Calculated properties

formula, space group, functional, E_b^exc of the direct-exciton ground state [eV], BSE refractive index at 589 nm
Sr3BPO3, P63/mmc, G0W0+BSE, 0.605, 2.243